When monoclinic Bi12MnO20 (C2, no. 5) is calculated with r²SCAN+U, the root mean square displacement (RMSD) of Bi along the crystallographic a axis at 298 K is 0.098 Å, the square root of the b-axis mean-square displacement of Bi at 298 K is 0.096 Å, the u_rms,∥c(Bi, 298 K) is 0.097 Å, the root mean square displacement (RMSD) of Mn along the crystallographic a axis at 298 K is 0.093 Å, the square root of the b-axis mean-square displacement of Mn at 298 K is 0.088 Å and the u_rms,∥c(Mn, 298 K) is 0.086 Å.
We ran HSE06 on a H–Si defect pair (H_{i}–Si_{Al}) in rhombohedral AlLaO3 (remark: Si_Al–H_i(+2) is lower with its parts further apart; shallow levels aren't counted) and found that its q_max (most positive stable charge) is 2 e.
We ran HSE06 on P on S's site next to Ta on Mo's site in 2H-MoS2 (P63/mmc) and found that its (−/0) acceptor level above the valence band is 0.11 eV.
We ran r²SCAN with HSE06 band edges on Ti incorporated on the Nb sublattice (Ti_{Nb}) in tetragonal AsNbO5 (P4/n, no. 85) (growth conditions giving the lowest defect formation energy) (remark: further charges may be stable) and found that its formation energy with the Fermi level at midgap is 0.87 eV.
When orthorhombic Al5Fe (Pmma, no. 51) is calculated with r²SCAN + spin-orbit coupling, the Fe orbital magnetic moment (spin quantization axis along b) is 0.019 μB and the m_orb(Fe) for M ∥ c is 0.017 μB.
When BiOI/GaGeTe bilayer is calculated with r²SCAN+rVV10, the interfacial dipole shift is -0.015 eV.
When K3NaCu2P2 (Pm) is calculated with r²SCAN shifted to the HSE06 gap, the coefficient of direct absorption for 589 nm light is 4.7 per μm.
We ran r²SCAN with HSE06 band edges on the Ba self-interstitial (Ba_{i}) in 9R perovskite BaO3Si (growth conditions giving the lowest defect formation energy) (remark: further charges may be stable) and found that its formation energy with the Fermi level at midgap is 8.96 eV.
We ran r²SCAN + spin-orbit coupling on tetragonal CoFe2Pd9 (P4/mmm, no. 123) and found that its magnetocrystalline anisotropy energy per unit volume is 0.44 MJ/m³, its magnetic anisotropy energy (MAE) is 0.16 meV per magnetic atom, its magnetic anisotropy field HK is 1.3 T, its magnetic hardness parameter √(K/(μ₀M_s²)) is 0.90 and its theoretical (BH)_max is 134 kJ/m³.
We ran r²SCAN + spin-orbit coupling on orthorhombic Ca2MnO4 (Cmce, no. 64) and found that its orbital magnetic moment of manganese with spins along the a axis is -0.015 μB and its m_orb(Mn) for M ∥ c is -0.014 μB.
We ran r²SCAN + spin-orbit coupling on Ba3Sb2O (Pbam) (remark: The undoped crystal's own electrons and holes change the coefficient by 10 μV/K or more up to 10¹⁸ per cm³ at 600 K and up to 10¹⁹ at 900 K, and the second set's often at heavier doping and lower temperature too. Those values, of which some even have their sign reversed, hang on the gap, and on giving electrons and holes the same relaxation time. r2SCAN usually makes a gap too narrow. HSE06 gives these bands a gap of 0.90 eV) and found that its undoped Seebeck coefficient α at 300 K (scattering rate ∝ DOS) is 149 μV K⁻¹, its undoped Seebeck coefficient α at 600 K (scattering rate ∝ DOS) is -27 μV K⁻¹ and its undoped Seebeck coefficient α at 900 K (scattering rate ∝ DOS) is -22 μV K⁻¹.
When triclinic Br5PuSn (P-1, no. 2) is calculated with r²SCAN+rVV10, the depth of the opposite-spin VBM below the overall VBM is 0.48 eV and the fully spin-polarised energy range at the bottom of the conduction band is 1.66 eV.
We ran r2SCAN on the 197Au Mössbauer parameters of orthorhombic Au2In9Sr3 (Immm, no. 71) and found that its quadrupole splitting (QS) at the Au site is -0.54 mm/s, its Vzz(Au) is -5.03 ×10²¹ V/m² and its asymmetry parameter η of the Au EFG tensor is 0.26.
We ran r2SCAN on the 197Au Mössbauer spectrum of BaAu4Ge2 (C2/m) and found that its quadrupole splitting (QS) at the Au site is -2.47 mm/s, its Vzz(Au) is -22.6 ×10²¹ V/m² and its asymmetry parameter η of the Au EFG tensor is 0.44.
When holes in Ba3Ga2N4 (Pnna) is calculated with HSE06 + spin-orbit coupling, the maximum PF/τ at 300 K is 10 ×10¹⁰ W/(m K² s), the maximum PF/τ at 600 K is 16 ×10¹⁰ W/(m K² s) and the maximum PF/τ at 900 K is 18 ×10¹⁰ W/(m K² s).
We ran r²SCAN with HSE06 band edges on Cu in an interstitial position (Cu_{i}) in orthorhombic O3Sb2 (Pccn, no. 56) and found that its (2+/3+) triple donor level above the valence band is 0.02 eV.